Computed values

[DFT (r2SCAN)] CaPd3Au2 in P6/mmm: formation energy per atom = -0.5 eV atom⁻¹
[MACE-MPA-0 (machine-learned potential)] Sn7Se4Te3 in R3m: formation energy per atom = -0.4 eV atom⁻¹
[DFT (r2SCAN)] InGa2PAs2 in I-4m2: formation energy per atom = -0.4 eV atom⁻¹
[r2SCAN+rVV10+SOC] BaSrPb4Te6 in C2/m: formation energy per atom = -0.9 eV atom⁻¹
[AM05] Ti2Zn in P63/mmc: formation energy per atom = -0.1 eV atom⁻¹
[hybrid DFT (HSE06)] Rb2CsKAg4Te4 in C2/m: formation energy per atom = -0.8 eV atom⁻¹
[hybrid DFT (HSE06)] HgZnO2 in R3m: formation energy per atom = -0.8 eV atom⁻¹
[DFT (LDA)] V5Sn in Cmmm (remark: doubtful: it includes the strain energy of another functional's geometry): formation energy per atom = 0.0 eV atom⁻¹
[DFT-PBEsol] MoAl2 in Cmcm: formation energy per atom = -0.3 eV atom⁻¹
[DFT (r2SCAN)] Al5As2Bi3 in R3m: formation energy per atom = -0.2 eV atom⁻¹
[hybrid DFT (HSE06)] Ta2InAl in I-4m2 (remark: doubtful: it includes the strain energy of another functional's geometry): formation energy per atom = 0.0 eV atom⁻¹
[DFT (r2SCAN)] AgAlO2 in P63/mmc: formation energy per atom = -2.2 eV atom⁻¹